{"compound": "GaSb (F-43m) with 6.25% of the Ga atoms replaced by Mg (1.1×10²¹ cm⁻³)", "system": "periodic dopant array, charge state q = 0, cell fixed to the undoped r2SCAN+rVV10 lattice, no SOC", "method": "HSE06 on r2SCAN geometries", "remark": "not checked against measurements", "doped-to-undoped band velocity ratio at the Fermi surface, corrected for supercell band folding": 0.95, "spectral weight retained by the unfolded band at EF [%]": 90, "contribution of magnesium orbitals to the band on the Fermi surface (FS) [%]": 0.8, "site-projected band weight at the Fermi surface (replaced atom, before doping) [%]": 1.5}
{"compound": "chlorine-doped 2H-WSe2 (P63/mmc) at a doping level of 3.2×10²⁰ atoms/cm³ (1% Se-site substitution)", "system": "non-SOC calculation, bulk layered phase, ordered array of charge-neutral dopants, undoped lattice constants from r2SCAN+rVV10", "method": "LAK on r2SCAN+rVV10 geometries", "remark": "not checked against measurements", "doped-to-undoped band velocity ratio at the Fermi surface, corrected for supercell band folding": 0.84, "spectral weight retained by the unfolded band at EF [%]": 75, "contribution of chlorine orbitals to the band on the Fermi surface (FS) [%]": 2.4, "site-projected band weight at the Fermi surface (replaced atom, before doping) [%]": 0.4}
{"compound": "InGaZnO4 (space group R3m) doped with 1.4×10²¹ cm⁻³ Ge on 11.1% of the Zn sites", "system": "periodically doped crystal, Ga and Zn segregated by layer, neutral dopants in a Cs configuration, cell held at the pristine r2SCAN size and shape, no spin-orbit interaction", "method": "LAK on r2SCAN geometries", "remark": "not checked against measurements", "doped-to-undoped band velocity ratio at the Fermi surface, corrected for supercell band folding": 1.04, "spectral weight retained by the unfolded band at EF [%]": 93, "contribution of germanium orbitals to the band on the Fermi surface (FS) [%]": 2.8, "site-projected band weight at the Fermi surface (replaced atom, before doping) [%]": 1.2}
{"compound": "R3m InGaZnO4 with La substituted for 6.25% of the Zn atoms (7.7×10²⁰ cm⁻³)", "system": "Ga/Zn layer-ordered crystal, periodic neutral dopants, pristine r2SCAN cell, no SOC", "method": "r²SCAN", "remark": "not checked against measurements", "doped-to-undoped band velocity ratio at the Fermi surface, corrected for supercell band folding": 0.99, "spectral weight retained by the unfolded band at EF [%]": 97, "contribution of lanthanum orbitals to the band on the Fermi surface (FS) [%]": 0.5, "site-projected band weight at the Fermi surface (replaced atom, before doping) [%]": 0.5}
{"compound": "2H-MoTe2 (P63/mmc) with Nb on 12.5% of the Mo sites (1.6×10²¹ cm⁻³)", "system": "bulk layered crystal, periodic array of neutral dopants, at the undoped r2SCAN+rVV10 lattice, no spin-orbit coupling", "method": "LAK on r2SCAN+rVV10 geometries", "remark": "not checked against measurements; the band is ill-defined at some k-points; the mass is rough, as the band is strongly mixed", "doped-to-undoped band velocity ratio at the Fermi surface, corrected for supercell band folding": 0.92}
{"compound": "In2O3 (Ia-3) with B on 6.25% of the In sites (1.9×10²¹ cm⁻³)", "system": "periodic array of neutral dopants, site beside 6 O, at the undoped r2SCAN lattice, site symmetry 1, no spin-orbit coupling", "method": "r²SCAN", "remark": "not checked against measurements; another form is close in energy, and other methods may prefer it", "conduction band velocity normalized to the undoped band's at the level one electron per dopant would reach (corrected for the dopant array's band folding)": 0.97, "conduction-band unfolding weight at the nominal Fermi energy for one electron per impurity [%]": 87, "relative B weight in conduction-band states at the one-electron-per-dopant filling level [%]": 0.5, "percentage contribution of the replaced atom to the undoped conduction band, at the level it would fill to if each dopant gave one electron [%]": 3.4}
{"compound": "tellurium-doped AlP (F-43m) with a dopant concentration of 3.8×10²⁰ atoms/cm³ (1.56% of the phosphorus replaced)", "system": "periodically repeated neutral dopants, lattice constants fixed at the undoped r2SCAN values, no SOC", "method": "r²SCAN", "remark": "not checked against measurements", "doped-to-undoped band velocity ratio at the Fermi surface, corrected for supercell band folding": 1.01, "spectral weight retained by the unfolded band at EF [%]": 94, "contribution of tellurium orbitals to the band on the Fermi surface (FS) [%]": 1.7, "site-projected band weight at the Fermi surface (replaced atom, before doping) [%]": 0.7}
{"compound": "O-doped InN (P63mc, 6.25% of N sites substituted, 2.0×10²¹ cm⁻³)", "system": "periodically repeated neutral dopants, lattice constants fixed at the undoped r2SCAN values, no SOC", "method": "HSE06 on r2SCAN geometries", "remark": "not checked against measurements", "doped-to-undoped band velocity ratio at the Fermi surface, corrected for supercell band folding": 1.02, "spectral weight retained by the unfolded band at EF [%]": 94, "contribution of oxygen orbitals to the band on the Fermi surface (FS) [%]": 4.9, "site-projected band weight at the Fermi surface (replaced atom, before doping) [%]": 3.8}
{"compound": "GaSb (F-43m) with 6.25% of the Ga atoms replaced by Zn (1.1×10²¹ cm⁻³)", "system": "periodic dopant array, charge state q = 0, cell fixed to the undoped r2SCAN+rVV10 lattice, no SOC", "method": "HSE06 on r2SCAN geometries", "remark": "not checked against measurements", "doped-to-undoped band velocity ratio at the Fermi surface, corrected for supercell band folding": 1, "spectral weight retained by the unfolded band at EF [%]": 94, "contribution of zinc orbitals to the band on the Fermi surface (FS) [%]": 2.3, "site-projected band weight at the Fermi surface (replaced atom, before doping) [%]": 1.5}
{"compound": "chlorine-doped cubic ZnS (space group F-43m), 3.12% S-site substitution, 8.0×10²⁰ cm⁻³", "system": "periodically repeated neutral dopants, lattice constants fixed at the undoped r2SCAN values, no SOC", "method": "r²SCAN", "remark": "not checked against measurements", "doped-to-undoped band velocity ratio at the Fermi surface, corrected for supercell band folding": 0.97, "spectral weight retained by the unfolded band at EF [%]": 93, "contribution of chlorine orbitals to the band on the Fermi surface (FS) [%]": 3.2, "site-projected band weight at the Fermi surface (replaced atom, before doping) [%]": 1.7}
{"compound": "boron-doped InAs (F-43m) with a dopant concentration of 2.8×10²⁰ atoms/cm³ (1.56% of the indium replaced)", "system": "periodic dopant array, charge state q = 0, cell fixed to the undoped r2SCAN+rVV10 lattice, no SOC", "method": "LAK on r2SCAN geometries", "remark": "not checked against measurements", "conduction band velocity normalized to the undoped band's at the level one electron per dopant would reach (corrected for the dopant array's band folding)": 0.98, "conduction-band unfolding weight at the nominal Fermi energy for one electron per impurity [%]": 89, "relative B weight in conduction-band states at the one-electron-per-dopant filling level [%]": 2.8, "percentage contribution of the replaced atom to the undoped conduction band, at the level it would fill to if each dopant gave one electron [%]": 0.9}
{"compound": "InGaZnO4 (space group R3m) doped with 1.4×10²¹ cm⁻³ Mn on 11.1% of the In sites", "system": "Ga/Zn layer-ordered crystal, periodic neutral dopants, pristine r2SCAN cell, no SOC", "method": "LAK on r2SCAN geometries", "remark": "not checked against measurements", "conduction band velocity normalized to the undoped band's at the level one electron per dopant would reach (corrected for the dopant array's band folding)": 0.96, "conduction-band unfolding weight at the nominal Fermi energy for one electron per impurity [%]": 94, "relative Mn weight in conduction-band states at the one-electron-per-dopant filling level [%]": 3.3, "percentage contribution of the replaced atom to the undoped conduction band, at the level it would fill to if each dopant gave one electron [%]": 2.9}
{"compound": "silicon-doped BP (F-43m) with a dopant concentration of 6.7×10²⁰ atoms/cm³ (1.56% of the boron replaced)", "system": "periodically repeated neutral dopants, lattice constants fixed at the undoped r2SCAN values, no SOC", "method": "LAK on r2SCAN geometries", "remark": "not checked against measurements", "doped-to-undoped band velocity ratio at the Fermi surface, corrected for supercell band folding": 0.99, "spectral weight retained by the unfolded band at EF [%]": 97, "contribution of silicon orbitals to the band on the Fermi surface (FS) [%]": 2.4, "site-projected band weight at the Fermi surface (replaced atom, before doping) [%]": 0.6}
{"compound": "indium-doped GaP (F-43m) with a dopant concentration of 7.7×10²⁰ atoms/cm³ (3.12% of the gallium replaced)", "system": "periodically repeated neutral dopants, lattice constants fixed at the undoped r2SCAN values, no SOC", "method": "r²SCAN", "remark": "not checked against measurements", "conduction band velocity normalized to the undoped band's at the level one electron per dopant would reach (corrected for the dopant array's band folding)": 0.98, "conduction-band unfolding weight at the nominal Fermi energy for one electron per impurity [%]": 97, "relative In weight in conduction-band states at the one-electron-per-dopant filling level [%]": 1.6, "percentage contribution of the replaced atom to the undoped conduction band, at the level it would fill to if each dopant gave one electron [%]": 1.9}
{"compound": "tellurium-doped 2H-MoSe2 (P63/mmc) at a doping level of 3.2×10²⁰ atoms/cm³ (1% Se-site substitution)", "system": "non-SOC calculation, bulk layered phase, ordered array of charge-neutral dopants, undoped lattice constants from r2SCAN+rVV10", "method": "TASK on r2SCAN+rVV10 geometries", "remark": "not checked against measurements", "conduction band velocity normalized to the undoped band's at the level one electron per dopant would reach (corrected for the dopant array's band folding)": 1, "conduction-band unfolding weight at the nominal Fermi energy for one electron per impurity [%]": 99, "relative Te weight in conduction-band states at the one-electron-per-dopant filling level [%]": 0.5, "percentage contribution of the replaced atom to the undoped conduction band, at the level it would fill to if each dopant gave one electron [%]": 0.2}
{"compound": "Nb-doped MgZnO2 (Pmc2₁) with 3.12% of the Zn sites replaced by Nb (6.6×10²⁰ cm⁻³)", "system": "ordered alloy phase, periodic dopants in the neutral charge state, undoped r2SCAN lattice vectors, spin-orbit effects omitted", "method": "r²SCAN", "remark": "not checked against measurements", "doped-to-undoped band velocity ratio at the Fermi surface, corrected for supercell band folding": 0.98, "spectral weight retained by the unfolded band at EF [%]": 97, "contribution of niobium orbitals to the band on the Fermi surface (FS) [%]": 1.3, "site-projected band weight at the Fermi surface (replaced atom, before doping) [%]": 1.0}
{"compound": "substitutionally doped 2H-WS2 (P63/mmc, I on S, site fraction 6.25%, N_I = 2.3×10²¹ cm⁻³)", "system": "non-SOC calculation, bulk layered phase, ordered array of charge-neutral dopants, undoped lattice constants from r2SCAN+rVV10", "method": "r2SCAN on r2SCAN+rVV10 geometries", "remark": "not checked against measurements", "doped-to-undoped band velocity ratio at the Fermi surface, corrected for supercell band folding": 1.07, "spectral weight retained by the unfolded band at EF [%]": 78, "contribution of iodine orbitals to the band on the Fermi surface (FS) [%]": 6.5, "site-projected band weight at the Fermi surface (replaced atom, before doping) [%]": 2.6}
{"compound": "silicon-doped InAlP2 (P-4m2) containing 3.4×10²⁰ cm⁻³ of substitutional Si_In (3.12% of that sublattice)", "system": "ordered alloy phase, periodic dopants in the neutral charge state, undoped r2SCAN lattice vectors, spin-orbit effects omitted", "method": "TASK on r2SCAN geometries", "remark": "not checked against measurements; the band is ill-defined at some k-points", "doped-to-undoped band velocity ratio at the Fermi surface, corrected for supercell band folding": 0.90, "spectral weight retained by the unfolded band at EF [%]": 76, "contribution of silicon orbitals to the band on the Fermi surface (FS) [%]": 8.7, "site-projected band weight at the Fermi surface (replaced atom, before doping) [%]": 1.2}
{"compound": "hexagonal wurtzite CdSe (P6₃mc) containing 2.4×10²⁰ I per cm³ on Se sites, 1.39% of them", "system": "periodic dopant array, charge state q = 0, cell fixed to the undoped r2SCAN+rVV10 lattice, no SOC", "method": "r²SCAN", "remark": "not checked against measurements", "doped-to-undoped band velocity ratio at the Fermi surface, corrected for supercell band folding": 1, "spectral weight retained by the unfolded band at EF [%]": 99, "contribution of iodine orbitals to the band on the Fermi surface (FS) [%]": 0.6, "site-projected band weight at the Fermi surface (replaced atom, before doping) [%]": 0.7}
{"compound": "yttrium-doped InAs (F-43m) with a dopant concentration of 5.6×10²⁰ atoms/cm³ (3.12% of the indium replaced)", "system": "periodic dopant array, charge state q = 0, cell fixed to the undoped r2SCAN+rVV10 lattice, no SOC", "method": "HSE06 on r2SCAN geometries", "remark": "not checked against measurements", "conduction band velocity normalized to the undoped band's at the level one electron per dopant would reach (corrected for the dopant array's band folding)": 0.96, "conduction-band unfolding weight at the nominal Fermi energy for one electron per impurity [%]": 90, "relative Y weight in conduction-band states at the one-electron-per-dopant filling level [%]": 1.5, "percentage contribution of the replaced atom to the undoped conduction band, at the level it would fill to if each dopant gave one electron [%]": 1.9}
{"compound": "antimony-doped 2H-MoTe2 (P63/mmc) at a doping level of 2.6×10²⁰ atoms/cm³ (1% Te-site substitution)", "system": "non-SOC calculation, bulk layered phase, ordered array of charge-neutral dopants, undoped lattice constants from r2SCAN+rVV10", "method": "r2SCAN on r2SCAN+rVV10 geometries", "remark": "not checked against measurements; the mass is rough, as the band is strongly mixed", "doped-to-undoped band velocity ratio at the Fermi surface, corrected for supercell band folding": 0.97}
{"compound": "In2O3 (Ia-3) with Te on 3.12% of the In sites (9.5×10²⁰ cm⁻³)", "system": "periodic array of neutral dopants, site beside 6 O, at the undoped r2SCAN lattice, site symmetry 3, no spin-orbit coupling", "method": "LAK on r2SCAN geometries", "remark": "not checked against measurements; another form is close in energy, and other methods may prefer it", "doped-to-undoped band velocity ratio at the Fermi surface, corrected for supercell band folding": 0.90, "spectral weight retained by the unfolded band at EF [%]": 84, "contribution of tellurium orbitals to the band on the Fermi surface (FS) [%]": 2.9, "site-projected band weight at the Fermi surface (replaced atom, before doping) [%]": 1.8}
{"compound": "Zn2SnO4 (P4122) with Ta on 12.5% of the Zn sites (3.1×10²¹ cm⁻³)", "system": "periodic array of neutral dopants, site beside 6 O, at the undoped r2SCAN lattice, site symmetry 1, no spin-orbit coupling", "method": "TASK on r2SCAN geometries", "remark": "not checked against measurements; its carriers are neither clearly free nor bound", "conduction band velocity normalized to the undoped band's at the level one electron per dopant would reach (corrected for the dopant array's band folding)": 0.86, "conduction-band unfolding weight at the nominal Fermi energy for one electron per impurity [%]": 63, "relative Ta weight in conduction-band states at the one-electron-per-dopant filling level [%]": 11, "percentage contribution of the replaced atom to the undoped conduction band, at the level it would fill to if each dopant gave one electron [%]": 1.6}
{"compound": "wz-CdS (P6_3mc) with Ga substituting on 6.25% of the Cd sites, 1.2×10²¹ cm⁻³", "system": "periodic dopant array, charge state q = 0, cell fixed to the undoped r2SCAN+rVV10 lattice, no SOC", "method": "LAK on r2SCAN geometries", "remark": "not checked against measurements; the mass is rough, as the band is strongly mixed", "doped-to-undoped band velocity ratio at the Fermi surface, corrected for supercell band folding": 1.01}